SrTiO$_3$-based perovskite alloy with 1 Na on the Sr sublattice and 1 F on the O sublattice per 4 formula units, most favorable arrangement found, cell and ions relaxed, space group Cm (No. 8), referred to pseudo-cubic axes a ≤ b ≤ c
functional: DFT (LDA)
remark: not checked against measurements; the cell is polar, so this may be a frozen ferroelectric's response; omits the quantum motion that keeps real SrTiO3 non-polar; includes local shifts around the defects
polarization estimated from nominal ionic charges: 14.7 μC/cm2